DFT results

1. low-density a-InGaZnO4 (ρ = 5.53 g/cm³), Zn atom (bonded to 4 O at 1.90 to 2.10 Å), defect-free, melt-quenched sample 7: HSE06 on r2SCAN geometries (remark: such values missed their lab check; a learned potential made the glass) nuclear quadrupole coupling constant C_Q of ⁶⁷Zn 25.3 MHz